Simulation summary

Calculations on polar o-Hf$_{0.25}$Zr$_{0.75}$O$_2$ with 3.12% of the cations replaced by Si (cell and ions relaxed to zero stress, single Zr$_{24}$Hf$_7$SiO$_{64}$ SQS cell) with r2SCAN+rVV10 yield a mean Bader charge of Si of 3.28 e, a mean Bader charge of Zr of 2.69 e, a mean Bader charge of Hf of 2.73 e and a mean Bader charge of O of -1.36 e.